According to B3LYP, ordered Si0.5Ge0.5 (space group No. 156) (under an applied pressure of 3 GPa) has a calculated VBM–CBM gap of 1.67 eV. When Si0.5Ge0.5 (alloy, amorphous) is measured, the optical gap is 1.43 eV (film, hydrogenated a-Si,Ge:H, about 50 at.% Ge, magnetron sputtered, Tauc plot).

At the HSE06 hybrid DFT level, CsKLi2ZrTe4 (space group No. 3) (at the lattice parameters of CsKLi2ZrSe4) shows a calculated VBM–CBM gap of 2.01 eV.